aq. HO2⁻ oxidation of Si(SiH3)(OH)F-SiH3 (Si-Si bond, Si cluster model) (3 further explicit waters, etchant at 1 mol/L, multistep oxidation) was studied in PBE0-D3(BJ)/SMD//B3LYP-D4 (remark: this method missed its lab check), where its Gibbs energy barrier at 25 °C (largest rise from the reactants or any minimum reached first) equals 43.5 kJ/mol and its log10 of the Eyring rate per bond in s⁻¹ (25 °C, 1 mol/L of etchant) equals 5.2.
Within r²SCAN+rVV10, Sn(NMe2)4 adsorbed on Si(110), with one H on each top Si atom (coverage 0.80 per nm², intact) is found to have a net Bader charge on the adsorbate of 0.00 e and a vacuum level shift on adsorption of -0.33 eV.
The reaction Ge2H6(g) → GeH3* + GeH3* (dissociative adsorption; GeH3 goes to the Ge atom and GeH3 to the Si atom) at the two atoms of one dimer (bare Ge and bare Si) on otherwise H-covered Ge(001)-2×1 (2.56 nm² cell) was studied in rev-vdW-DF2//r²SCAN+rVV10 (remark: not checked against measurements), where its adsorption energy before reaction (negative if bound) equals -0.55 eV and its reaction energy (from the separated reactants to the product, at the best site found) equals -2.01 eV.
Within r²SCAN+rVV10, the reaction Si-O + CH3OH → Si-OCH3 + H-O of one molecule with one Si-O bond in amorphous SiO2 (at one 1.62 Å bond picked for a low product, with the attacked Si bonded to 4 O, and the leaving O to 2 Si at an angle of 143° to the bond) (remark: barely checked against measurements; a learned potential made the glass; probably about 0.2 eV too low, to judge by coupled cluster on molecules) is found to have a transition-state energy (relative to the free gas and the empty glass) of 0.59 eV and an activation barrier (from the molecule's lowest state beside the bond) of 1.06 eV.
Within ωB97M-V/C-PCM//B3LYP-D4, the aqueous cleavage of the Si-O bond of Si(OH)2F-OSiH3 (a cluster model of SiO2) by water (helped by H2SO4) (3 further explicit waters, etchant at 1 mol/L, its parts already together, an alternative to the lowest path found, associative path) (remark: this method missed its lab check) is found to have a Gibbs energy barrier at 25 °C (largest rise from the reactants or any minimum reached first) of 70.6 kJ/mol.
Within DD-RSH-CAM, Au_Ga in α-gallia (R-3c, rhombohedral) is found to have a highest stable charge of 2 e and a lowest stable charge of -2 e.
Within scalar-relativistic MP2, an isolated Os⁰–Bi⁰ atom pair (lowest electronic state found, relative to the separate atoms) (remark: not checked against measurements; lacks spin-orbit coupling, which matters here) is found to have an interaction energy (2.2 Å apart) of -1.674 eV and an interaction energy (2.4 Å apart) of -1.569 eV.
Sc on Si's site at the quadruple Shockley stacking fault (4,4) on (0001) in SiC (carborundum) (P6_3mc, hexagonal) (4H polytype, Zhdanov numbers counted towards the Si face, charge -1, relative to its cubic site in the bulk on the polar fault's lower-energy side) was studied in PBEsol on rescaled r²SCAN geometries (VASP) (remark: not checked against measurements; uncertain by about 0.01 eV from the potential step across the fault), where its site energy (0.9 Å from the fault's middle towards the anion face, in hexagonal stacking) equals 0.357 eV and its site energy (1.6 Å from the fault's middle towards the cation face, in cubic stacking) equals 0.149 eV.
A Ga atom (bonded to 5 O; 3.82 Å from the defect) at interstitial H (charge -1; as a hydroxyl; nearest metals Zn at 2.3 Å, Ga at 2.4 Å, Ga at 2.4 Å, In at 2.8 Å and In at 2.9 Å) in amorphous InGaZnO_x (In/Ga/Zn molar ratio 2/2/1) was studied in HSE06 on r²SCAN geometries (remark: such values missed their lab check; a learned potential made the glass; it may ionize in a larger cell; metals trap two of the electrons, and in HSE06 such forms are almost never as stable as charge +1; the sign means little, as η is near 1), where its quadrupole coupling C_Q of ⁷¹Ga equals -6.8 MHz.
Within HSE06 hybrid DFT, a Zn atom (bonded to 4 O at 1.90 to 2.08 Å; 3.9 Å into the amorphous InGa3Zn2O8 from the interface) in a stack of a-Al2O3 on a-InGa3Zn2O8 (remark: one small model of the interface) is found to have an intrinsic-atomic-orbital (IAO) charge of Zn (ground state) of 1.52 e.
the aqueous half-reaction [Co(H2O)6]³⁺ + e⁻ ⇌ [Co(H2O)6]²⁺ was studied in ωB97M-V/C-PCM//B3LYP-D4 with no outer waters and a literature proton hydration energy (remark: the same calculation in ωB97M-V/SMD missed its lab check), where its standard reduction potential vs SHE equals 3.65 V.
wurtzite-type ZnO containing Sn at 4.17% of cation sites and charge-balancing cation vacancies at 4.17% of cation sites (stress-free, one quasi-random Zn44Sn2O48 cell) was studied in r2SCAN meta-GGA (remark: not checked against measurements), where its electromechanical coupling kt² equals 15.6 %.
the gas-phase reaction Ca(MeCp)2 → Ca(MeCp) + MeCp was studied in PBE0-D3(BJ) (remark: not checked against measurements), where its bond dissociation enthalpy at 298 K equals 367.2 kJ/mol and its reaction entropy at 298 K and 1 bar equals 190 J/(mol K).
titanium boride (Ti3B4) (Immm, orthorhombic) was studied in TASK (remark: not checked against measurements), where its Fermi surface area summed over both spins equals 21.8 Å⁻², its mean Fermi velocity equals 5.06 ×10⁵ m/s and its density of states at the Fermi level equals 0.280 states/(eV atom).
In-doped zinc-blende Al0.67Sc0.33N (12.5% of cations replaced) (stress-free, one quasi-random Al26Sc16In6N48 cell) was studied in r²SCAN+rVV10, where its effective coordination number of N equals 3.8 and its mean bond length of N equals 1.977 Å.
Within ωB97M-V//ωB97X-D3(BJ), gaseous SiMe3(iPr) (name: isopropyltrimethylsilane) (remark: not checked against measurements) is found to have a vertical ionization energy of 9.53 eV and an adiabatic ionization energy of 8.45 eV.
Randomly placed W atoms on Ta sites in Ta2N (tantalum heminitride) (P-3m1, trigonal) (12.1 per 100 lattice sites, or 18% of the Ta sites) was studied in DFT (PBEsol) (remark: a cell changed shape, which a film might not allow), where its density of states at the Fermi level equals 0.47 states/(eV atom).
a ferroelectric o-phase (Pca21) Hf0.5Zr0.5O2 (001) layer between two grounded Ag (111) contacts (8 cation planes thick, ordered alloy, fcc Ag strained to fit the film, abrupt single-domain model, polarization counted from cubic fluorite) was studied in r²SCAN+rVV10 (remark: not checked against measurements), where its lower principal strain of the electrode to fit the film (positive if tensile) equals 4.6 % and its higher principal strain of the electrode to fit the film (positive if tensile) equals 4.9 %.
cyclo[CH(SiCl2)CHCHCHCH] adsorbed on Sc/Si-terminated ScSi(010) (axes c < a < b) was studied in rev-vdW-DF2 (remark: the program warned about an electronic state), where its net Bader charge on the adsorbate equals -1.03 e, its work function change on adsorption (one adsorbate per 1.16 nm²) equals 0.74 eV and its highest harmonic wavenumber of the adsorbate equals 3119 cm-1.
A free-standing 0.72 nm thick (100) film of NiAl (nickel monoaluminide) (Pm-3m, cubic) (5 atomic layers, both faces Al-terminated, with 6.1 N atoms/nm² adsorbed in an ordered layer on the top face, 300 K, current along [010]) was studied in RPBE on rescaled r²SCAN geometries (remark: not checked against measurements; for the clean film: a slightly lower magnetic state may exist), where its ratio to the clean film's ballistic conductance (along the same crystal direction) equals 0.677.
cubic rocksalt (B1) Al0.75Sc0.25N doped with germanium on 18.8% of the cation sites, charge-balanced by vacancies on 6.25% of the cation sites (stress-free, one quasi-random Al24Sc12Ge9N48 cell) was studied in r²SCAN+rVV10 (remark: this method missed its lab check), where its energy relative to the wurtzite phase equals 195.2 meV per formula unit.
Within HSE06 on r²SCAN+rVV10 geometries, polar orthorhombic (Pca21) Hf0.5Zr0.5O2 with Sc on 6.25% of the cation sites and compensating vacancies on 1.56% of the O sites (clamped to the polar phase's (111) plane at -3% biaxial strain, in its own lowest orientation, one quasi-random Hf15Zr15Sc2O63 cell) (remark: not checked against measurements) is found to have an energy relative to the polar Pca21 film of -1.6 meV per formula unit.
Rh_Zr in ferroelectric orthorhombic zirconium oxide was studied in r²SCAN with HSE06 band edges (remark: less sure for a partly filled d or f shell; a charge may not be stable; the carriers may be the host's own; the host's gap may be too narrow), where its transition level above valence band (+3/+2) equals 0.14 eV and its transition level below conduction band (+3/+2) equals 5.36 eV.
Within r²SCAN+rVV10, the reaction O-H* + SiMe3Cl → O-SiMe3* + HCl (first ligand exchange) on hydroxylated m-HfO2(-111), OH_t = 2.3 nm⁻² and OH_br = 2.3 nm⁻² (t = terminal, br = bridging) (1.31 nm² cell) is found to have a length of the new Si-O bond in the product of 1.63 Å.